Simulation summary

1. L12 ZrIr3 (Pm-3m), (111) surface, 11.5 Å film: DFT-r2SCAN DOS near EF (about ±0.2 eV) 0.925 states/eV per atom